First-principles data

Formula & Case & Method & Remark & Result \\
\hline
clean Ge(001) 2×1 & reaction GeH3CH3(g) → GeH2CH3* + H* (dissociative adsorption) at the two atoms of one dimer (bare Ge and bare Ge), 2.56 nm² surface cell & RPBE//r2SCAN+rVV10 & r2SCAN+rVV10 missed its lab check on barriers & E$_a$ from the adsorbed state 0.56 eV; E$_{TS}$ − E(separated reactants) 0.72 eV; activation energy of the reverse reaction 1.65 eV; overall activation energy, largest rise from any state to a later one 0.72 eV \\
(110)-oriented silicon in which every top surface atom carries one H atom & etch step (*Si)(*SiH)2SiI + HI(g) → (*Si)(*SiH)SiI2 + *SiH2 (HI breaking the Si-Si chain bond), 1.25 nm² surface cell & r2SCAN+rVV10 & this method missed its lab check on barriers; no saddle was found & E$_a$ (from the adsorbed state) 1.92 eV \\
α-cristobalite SiO2(101) with 4.9 single silanols per nm² & reaction Ga-O-H* + SiCl4 → Ga-O-SiCl3* + HCl (next cycle's ligand exchange; following O-H* + GaMe3 → O-GaMe2* + CH4 and then O-GaMe2* + H2O → O-GaMe(OH)* + CH4 and then O-GaMe(OH)* + H2O → O-Ga(OH)2* + CH4; the grafted Ga is bonded to one O and one OH of the surface), 1.63 nm² cell & RPBE//r2SCAN+rVV10 & r2SCAN+rVV10 missed its lab check on barriers; a lower path may exist; the saddle covers only part of the step; the starting surface has a lower form & activation energy E$_a$ measured from the adsorbed state 0.35 eV; barrier height measured from the separated reactants 0.58 eV; reverse activation energy relative to the adsorbed products 0.82 eV; overall energy barrier including desorption (largest rise from any state to a subsequent one) 0.58 eV \\
otherwise Cl-passivated Si(001)-(2 × 1) surface & reaction I* + H* → HI(g) (recombinative desorption) at the two atoms of one dimer (Ge-I and Ge-H), 2.36 nm² supercell & HSE06-D3(BJ)//r2SCAN+rVV10 with a ωB97M-V cluster correction & r2SCAN+rVV10 missed its lab check on barriers & reaction barrier 1.84 eV; reverse activation energy relative to the adsorbed products 0.21 eV; overall energy barrier including desorption (largest rise from any state to a subsequent one) 2.47 eV \\
bare Ag(111) & reaction MoCl5 → MoCl4* + Cl* (dissociative adsorption), 1.15 nm² cell & rev-vdW-DF2//r2SCAN+rVV10 & r2SCAN+rVV10 missed its lab check on barriers & E$_a$ from the adsorbed state 0.38 eV; E$_{TS}$ − E(separated reactants) -1.58 eV; activation energy of the reverse reaction 0.28 eV \\
β-Si$_3$N$_4$(0001) with a mixed termination of 6.0 NH$_2$ nm⁻² and 6.0 NH nm⁻² & etch step (*N)SiF3 + H2S(g) → *NH + SiF3(SH)(g) (H2S breaking the last Si-N back bond; once the site has reacted with 2 HF; the site also has a dative bond), 1.50 nm² surface cell & rev-vdW-DF2//r2SCAN+rVV10 & r2SCAN+rVV10 missed its lab check on barriers; other bonds change too; the reference surface relaxed to a lower form & E$_a$ (from the adsorbed state) 1.12 eV; energy of the transition state with respect to the infinitely separated reactants 0.79 eV; reverse activation energy relative to the adsorbed products 1.20 eV; overall energy barrier (largest increase from any state to a subsequent one, including desorption) 1.12 eV \\
hydroxylated hexagonal La$_2$O$_3$(0001) at a coverage of 10.0 OH per nm² & reaction O-Zr(NMe2)3* + H2O → O-Zr(NMe2)2(OH)* + HNMe2 (co-reactant's ligand exchange; following O-H* + Zr(NMe2)4 → O-Zr(NMe2)3* + HNMe2; the grafted Zr is bonded to one O and two OH of the surface), 1.20 nm² surface cell & RPBE//r2SCAN+rVV10 & r2SCAN+rVV10 missed its lab check on barriers; a higher saddle may lie on the way; the saddle covers only a later part of the step & E$_a$ (relative to the path's starting point) 0.84 eV; E$_{TS}$ − E(separated reactants) -0.08 eV; overall energy barrier including desorption (largest rise from any state to a later one) 0.86 eV \\
bare monoclinic ZrO2(-111) & reaction TiCl4 → TiCl3* + Cl* (dissociative adsorption), 1.33 nm² cell & HSE06-D3(BJ)//r2SCAN+rVV10 & r2SCAN+rVV10 missed its lab check on barriers & activation energy E$_a$ measured from the adsorbed state 0.28 eV; barrier height measured from the separated reactants -3.11 eV; activation barrier for the reverse reaction 0.27 eV \\
InF3(01-12) & ligand transfer F* + SiCl3(CH3) → Cl* + SiFCl2(CH3), which hands Cl to a top In atom (originally bonded to 6 F), 1.17 nm² cell & HSE06-D3(BJ)//r2SCAN+rVV10 & r2SCAN+rVV10 missed its lab check on barriers & E$_a$ from the adsorbed state 0.34 eV; E$_{TS}$ − E$_{separated}$ reactants -0.19 eV; reverse activation energy from the adsorbed products 0.98 eV \\
clean GaSb(110) & etch step (*F)2GaF2 → the surface without it + GaF3(g) (GaF3 leaving; once the site has reacted with 3 F2), 1.58 nm² surface cell & HSE06-D3(BJ)//r2SCAN+rVV10 & not checked against measurements; its electronic state is in doubt; other bonds change too; the products lie above the transition state; the saddle covers only part of the step & kinetic barrier 0.51 eV \\
clean Co(0001) & reaction CoCp2 → Co(C5H5)* + C5H5* (dissociative adsorption), 0.84 nm² surface cell & rev-vdW-DF2//r2SCAN+rVV10 & r2SCAN+rVV10 missed its lab check on barriers; a barrierless path may exist; a higher saddle may lie on the way; the saddle covers only part of the step & E$_a$ from the adsorbed state 0.33 eV; E$_{TS}$ − E(separated reactants) -0.59 eV; activation energy of the reverse reaction 1.88 eV; overall activation energy, largest rise from any state to a later one 0.33 eV \\
hydroxylated wurtzite ZnO(0001) surface with a bridging OH density of 5.6 nm⁻² & reaction OH* + MeOH → OMe* + H2O (surface group's replacement), 1.08 nm² surface cell & r2SCAN+rVV10 & not checked against measurements; a barrierless path may exist; the polar slab has an unscreened field; the product isn't quite the equation's; the saddle may be that of another motion & E$_a$ from the adsorbed state 0.04 eV; E$_{TS}$ − E(separated reactants) -0.99 eV; reverse activation energy from the adsorbed products 0.25 eV; overall energy barrier including desorption (largest rise from any state to a later one) 1.39 eV \\